First-principles data

We ran LDA on a substitutional gold impurity at the silicon site (site 2 of 2) in two-layer pseudowollastonite (CaSiO₃) (C2/c) (1 in 6) and found that its net spin moment of the cell is 1 μB and its largest spin moment on one atom is 0.327 μB.
When the (100) surface of Sc2ZrIn (I4/mmm) (13.1 Å film) is calculated with LDA, the work function is 3.66 eV.